Simulation summary

crystal, case, method, remark, initial-state chemical shift of the Ga 1s binding energy from its mean in the defect-free film [eV], "initial-state contribution to the Ga 1s binding energy shift, referenced to the same atom with no defect present [eV]"
amorphous In-Ga-Zn oxide (In:Ga:Zn = 1:4:1), "Ga atom (bonded to 4 O; 2.78 Å from the defect) at an O vacancy (charge 0; the missing O was bonded to 1 In and 1 Ga; nearest metals Ga at 1.6 Å, In at 1.7 Å, Ga at 2.8 Å, Zn at 3.0 Å and Ga at 3.7 Å)", r2SCAN, not checked against measurements; a learned potential made the glass; with the core hole its sign may differ, -0.39, 0.00
reduced-density amorphous InGaZnO4 (ρ = 5.53 g cm⁻³), "Ga atom (bonded to 4 O; 3.89 Å from the defect) at an O vacancy holding one H (charge -1; as H on metal; the missing O was bonded to 1 Ga and 3 Zn; nearest metals Zn at 2.0 Å, Ga at 2.2 Å, Zn at 2.5 Å, Zn at 2.5 Å and Zn at 2.7 Å)", r2SCAN, "not checked against measurements; a learned potential made the glass; it may ionize in a larger cell; metals trap two of the electrons, and in HSE06 such forms are almost never as stable as charge +1; without the cell's charged background, about 0.2 eV higher per unit of positive charge; with the core hole its sign may differ", 0.15, -0.19
"In-Ga-Zn oxide (amorphous, 2:2:1 metal atomic ratio)", "Ga atom (bonded to 4 O; 2.87 Å from the defect) at interstitial H (charge +1; as a hydroxyl; nearest metals Ga at 2.4 Å, In at 2.5 Å, Zn at 2.8 Å, Ga at 2.9 Å and In at 3.4 Å)", r2SCAN, "not checked against measurements; a learned potential made the glass; without the cell's charged background, about 0.2 eV higher per unit of positive charge; with the core hole its sign may differ", 0.10, 0.00
"In-Ga-Zn oxide (amorphous, 1:2:1 metal atomic ratio)", "Ga atom (bonded to 5 O; 3.25 Å from the defect) at an O vacancy holding one H (charge -1; as H on metal; the missing O was bonded to 1 In, 1 Ga and 1 Zn; nearest metals Ga at 1.7 Å, In at 2.1 Å, Zn at 2.5 Å, Ga at 2.9 Å and Ga at 3.1 Å)", r2SCAN, "not checked against measurements; a learned potential made the glass; it may ionize in a larger cell; metals trap two of the electrons, and in HSE06 such forms are almost never as stable as charge +1; without the cell's charged background, about 0.2 eV higher per unit of positive charge; with the core hole its sign may differ", 0.09, 0.14